Computed values

Y3Ru2Pt (P4/mmm) was studied in r²SCAN (remark: metallic, and in good metals electrons carry most of the heat), where its electronic thermal conductivity κe at 300 K estimated using the Wiedemann-Franz law equals 100 W/m·K, its Pugh's ratio B/G equals 2.35, its vl equals 4.55 km s⁻¹, its transverse elastic wave velocity vt equals 2.37 km s⁻¹, its mean sound velocity vm equals 2.65 km s⁻¹, its θD equals 291 K and its minimum phonon thermal conductivity equals 0.70 W/m·K.
Within r²SCAN, tetragonal BaMg₂Sn₂ (No. 129) (remark: metallic, and in good metals electrons carry most of the heat) is found to have an electronic thermal conductivity κe at 300 K estimated using the Wiedemann-Franz law of 14 W/m·K, a Pugh's ratio B/G of 1.51, a vl of 4.01 km s⁻¹, a transverse elastic wave velocity vt of 2.38 km s⁻¹, a mean sound velocity vm of 2.63 km s⁻¹, a θD of 254 K and a minimum phonon thermal conductivity of 0.51 W/m·K.
Within r²SCAN, orthorhombic Sc₄AsP₃ (No. 65) (remark: metallic, and in good metals electrons carry most of the heat) is found to have an electronic thermal conductivity κe at 300 K estimated using the Wiedemann-Franz law of 40 W/m·K, a Pugh's ratio B/G of 1.48, a vl of 7.10 km s⁻¹, a transverse elastic wave velocity vt of 4.23 km s⁻¹, a mean sound velocity vm of 4.69 km s⁻¹, a θD of 521 K and a minimum phonon thermal conductivity of 1.2 W/m·K.
Within r²SCAN, tetragonal Mo₃P (No. 121) (remark: metallic, and in good metals electrons carry most of the heat) is found to have an electronic thermal conductivity κe at 300 K estimated using the Wiedemann-Franz law of 4.9 W/m·K, a Pugh's ratio B/G of 2.52, a vl of 6.71 km s⁻¹, a transverse elastic wave velocity vt of 3.42 km s⁻¹, a mean sound velocity vm of 3.83 km s⁻¹, a θD of 468 K and a minimum phonon thermal conductivity of 1.3 W/m·K.
monoclinic Cu₂InSeS₂ (No. 9) was studied in r²SCAN (remark: metallic, and in good metals electrons carry most of the heat), where its electronic thermal conductivity κe at 300 K estimated using the Wiedemann-Franz law equals 20 W/m·K, its Pugh's ratio B/G equals 3.18, its vl equals 4.53 km s⁻¹, its transverse elastic wave velocity vt equals 2.13 km s⁻¹, its mean sound velocity vm equals 2.40 km s⁻¹, its θD equals 260 K and its minimum phonon thermal conductivity equals 0.65 W/m·K.
tetragonal Zn₃GaO₄ (No. 121) was studied in r²SCAN (remark: metallic, and in good metals electrons carry most of the heat), where its electronic thermal conductivity κe at 300 K estimated using the Wiedemann-Franz law equals 40 W/m·K, its Pugh's ratio B/G equals 3.45, its vl equals 5.91 km s⁻¹, its transverse elastic wave velocity vt equals 2.70 km s⁻¹, its mean sound velocity vm equals 3.04 km s⁻¹, its θD equals 394 K and its minimum phonon thermal conductivity equals 1.2 W/m·K.
monoclinic Sc₃Se₂S₂ (No. 12) was studied in r²SCAN (remark: metallic, and in good metals electrons carry most of the heat), where its electronic thermal conductivity κe at 300 K estimated using the Wiedemann-Franz law equals 22 W/m·K, its Pugh's ratio B/G equals 1.43, its vl equals 5.69 km s⁻¹, its transverse elastic wave velocity vt equals 3.42 km s⁻¹, its mean sound velocity vm equals 3.79 km s⁻¹, its θD equals 407 K and its minimum phonon thermal conductivity equals 0.91 W/m·K.
Within r²SCAN, orthorhombic Hf₂O (No. 58) (remark: metallic, and in good metals electrons carry most of the heat) is found to have an electronic thermal conductivity κe at 300 K estimated using the Wiedemann-Franz law of 28 W/m·K, a Pugh's ratio B/G of 1.54, a vl of 5.02 km s⁻¹, a transverse elastic wave velocity vt of 2.96 km s⁻¹, a mean sound velocity vm of 3.28 km s⁻¹, a θD of 394 K and a minimum phonon thermal conductivity of 0.99 W/m·K.
Within r²SCAN, L12 Cu3Al (Pm-3m) (remark: metallic, and in good metals electrons carry most of the heat) is found to have an electronic thermal conductivity κe at 300 K estimated using the Wiedemann-Franz law of 180 W/m·K, a vl of 5.31 km s⁻¹, a transverse elastic wave velocity vt of 2.44 km s⁻¹, a mean sound velocity vm of 2.75 km s⁻¹, a θD of 357 K and a minimum phonon thermal conductivity of 1.1 W/m·K.
Ta4GaAlC2 (P-6m2) was studied in r²SCAN (remark: metallic, and in good metals electrons carry most of the heat), where its electronic thermal conductivity κe at 300 K estimated using the Wiedemann-Franz law equals 46 W/m·K, its Pugh's ratio B/G equals 1.67, its vl equals 5.54 km s⁻¹, its transverse elastic wave velocity vt equals 3.20 km s⁻¹, its mean sound velocity vm equals 3.55 km s⁻¹, its θD equals 436 K and its minimum phonon thermal conductivity equals 1.1 W/m·K.
BaPd2P4 (I4/mmm) was studied in r²SCAN (remark: metallic, and in good metals electrons carry most of the heat), where its electronic thermal conductivity κe at 300 K estimated using the Wiedemann-Franz law equals 15 W/m·K, its Pugh's ratio B/G equals 2.66, its vl equals 5.07 km s⁻¹, its transverse elastic wave velocity vt equals 2.54 km s⁻¹, its mean sound velocity vm equals 2.85 km s⁻¹, its θD equals 312 K and its minimum phonon thermal conductivity equals 0.77 W/m·K.
orthorhombic Y₂NiZnSi₂ (No. 25) was studied in r²SCAN (remark: metallic, and in good metals electrons carry most of the heat), where its electronic thermal conductivity κe at 300 K estimated using the Wiedemann-Franz law equals 24 W/m·K, its Pugh's ratio B/G equals 1.66, its vl equals 5.90 km s⁻¹, its transverse elastic wave velocity vt equals 3.42 km s⁻¹, its mean sound velocity vm equals 3.79 km s⁻¹, its θD equals 423 K and its minimum phonon thermal conductivity equals 1.0 W/m·K.
Within r²SCAN, monoclinic Ta₂Mo₂C₃ (No. 12) (remark: metallic, and in good metals electrons carry most of the heat) is found to have an electronic thermal conductivity κe at 300 K estimated using the Wiedemann-Franz law of 16 W/m·K, a Pugh's ratio B/G of 1.74, a vl of 6.12 km s⁻¹, a transverse elastic wave velocity vt of 3.49 km s⁻¹, a mean sound velocity vm of 3.88 km s⁻¹, a θD of 506 K and a minimum phonon thermal conductivity of 1.4 W/m·K.
tetragonal SrMgPtGe₂ (No. 119) was studied in r²SCAN (remark: metallic, and in good metals electrons carry most of the heat), where its electronic thermal conductivity κe at 300 K estimated using the Wiedemann-Franz law equals 38 W/m·K, its Pugh's ratio B/G equals 1.64, its vl equals 4.42 km s⁻¹, its transverse elastic wave velocity vt equals 2.57 km s⁻¹, its mean sound velocity vm equals 2.85 km s⁻¹, its θD equals 310 K and its minimum phonon thermal conductivity equals 0.71 W/m·K.
Within r²SCAN, tetragonal La₂ZnN₂ (No. 139) (remark: metallic, and in good metals electrons carry most of the heat) is found to have a Wiedemann–Franz estimate of the electron thermal conductivity in PBEsol at 300 K of 22 W/m·K, a Pugh's ratio B/G of 1.68, a vl of 5.28 km s⁻¹, a transverse elastic wave velocity vt of 3.04 km s⁻¹, a mean sound velocity vm of 3.38 km s⁻¹, a θD of 383 K and a minimum phonon thermal conductivity of 0.92 W/m·K.
Within r²SCAN, orthorhombic Zr₂GaGe₃ (No. 38) (remark: metallic, and in good metals electrons carry most of the heat) is found to have an electronic thermal conductivity κe at 300 K estimated using the Wiedemann-Franz law of 35 W/m·K, a Pugh's ratio B/G of 1.42, a vl of 5.61 km s⁻¹, a transverse elastic wave velocity vt of 3.38 km s⁻¹, a mean sound velocity vm of 3.74 km s⁻¹, a θD of 424 K and a minimum phonon thermal conductivity of 1.0 W/m·K.
Within r²SCAN, orthorhombic La₂Mg₄RuAg (No. 38) (remark: metallic, and in good metals electrons carry most of the heat) is found to have an electronic thermal conductivity κe at 300 K estimated using the Wiedemann-Franz law of 13 W/m·K, a Pugh's ratio B/G of 2.08, a vl of 3.95 km s⁻¹, a transverse elastic wave velocity vt of 2.14 km s⁻¹, a mean sound velocity vm of 2.38 km s⁻¹, a θD of 245 K and a minimum phonon thermal conductivity of 0.54 W/m·K.
rhombohedral Sc₂TeSe (No. 166) was studied in r²SCAN (remark: metallic, and in good metals electrons carry most of the heat), where its electronic thermal conductivity κe at 300 K estimated using the Wiedemann-Franz law equals 10 W/m·K, its Pugh's ratio B/G equals 2.08, its vl equals 4.82 km s⁻¹, its transverse elastic wave velocity vt equals 2.61 km s⁻¹, its mean sound velocity vm equals 2.91 km s⁻¹, its θD equals 306 K and its minimum phonon thermal conductivity equals 0.69 W/m·K.
Within r2SCAN+rVV10, hexagonal Sc₃Sb₂Te (No. 194) (remark: metallic, and in good metals electrons carry most of the heat) is found to have an electronic part of the thermal conductivity (WF law, r2SCAN, 300 K) of 26 W/m·K, a Pugh's ratio B/G of 1.67, a vl of 4.82 km s⁻¹, a transverse elastic wave velocity vt of 2.78 km s⁻¹, a mean sound velocity vm of 3.09 km s⁻¹, a θD of 313 K and a minimum phonon thermal conductivity of 0.67 W/m·K.
cubic La₆Ni₆P₁₇ (No. 217) was studied in r²SCAN (remark: metallic, and in good metals electrons carry most of the heat), where its electronic thermal conductivity κe at 300 K estimated using the Wiedemann-Franz law equals 8.0 W/m·K, its Pugh's ratio B/G equals 1.65, its vl equals 5.98 km s⁻¹, its transverse elastic wave velocity vt equals 3.46 km s⁻¹, its mean sound velocity vm equals 3.84 km s⁻¹, its θD equals 434 K and its minimum phonon thermal conductivity equals 1.0 W/m·K. Experiment gives it a Debye temperature of 380 K (polycrystal, calorimetric, adiabatic calorimetry).
Within r²SCAN, orthorhombic TbNiSi₂ (No. 63) (remark: metallic, and in good metals electrons carry most of the heat) is found to have an electronic thermal conductivity κe at 300 K estimated using the Wiedemann-Franz law of 39 W/m·K, a Pugh's ratio B/G of 1.79, a vl of 5.73 km s⁻¹, a transverse elastic wave velocity vt of 3.24 km s⁻¹, a mean sound velocity vm of 3.61 km s⁻¹, a θD of 424 K and a minimum phonon thermal conductivity of 1.1 W/m·K.
ScTi3N4 (Cmmm) was studied in r²SCAN (remark: metallic, and in good metals electrons carry most of the heat), where its Wiedemann–Franz estimate of the electron thermal conductivity in PBEsol at 300 K equals 40 W/m·K, its Pugh's ratio B/G equals 1.41, its vl equals 10.2 km s⁻¹, its transverse elastic wave velocity vt equals 6.14 km s⁻¹, its mean sound velocity vm equals 6.79 km s⁻¹, its θD equals 943 K and its minimum phonon thermal conductivity equals 2.7 W/m·K.
Within r²SCAN, cubic V₆CoPd (No. 200) (remark: metallic, and in good metals electrons carry most of the heat) is found to have an electronic thermal conductivity κe at 300 K estimated using the Wiedemann-Franz law of 6.6 W/m·K, a Pugh's ratio B/G of 2.10, a vl of 6.79 km s⁻¹, a transverse elastic wave velocity vt of 3.66 km s⁻¹, a mean sound velocity vm of 4.09 km s⁻¹, a θD of 517 K and a minimum phonon thermal conductivity of 1.4 W/m·K.
Within r²SCAN, orthorhombic Sc₆Ru₅Ag (No. 71) (remark: metallic, and in good metals electrons carry most of the heat) is found to have an electronic thermal conductivity κe at 300 K estimated using the Wiedemann-Franz law of 87 W/m·K, a Pugh's ratio B/G of 2.44, a vl of 5.44 km s⁻¹, a transverse elastic wave velocity vt of 2.80 km s⁻¹, a mean sound velocity vm of 3.14 km s⁻¹, a θD of 365 K and a minimum phonon thermal conductivity of 0.94 W/m·K.